First-principles data

Q: What does r2SCAN on HSE06 geometries give for the tin-hydrogen pair (Sn(Si)–H(i)) in diamond cubic Si (charge 0, spin 1/2, about C3v symmetry, nucleus: Si with 4 Si at 2.35 to 2.36 Å, 3.95 Å from the atom with the most spin, mean of 3 alike) (remark: this charge is never the stable one; sensitive to the k-mesh; the isotropic part lacks core polarization)?
A: The ²⁹Si isotropic hyperfine coupling constant is -12.0 MHz and the anisotropic HF interaction constant b for ²⁹Si (defined by A∥ = a + 2b) is -3.23 MHz.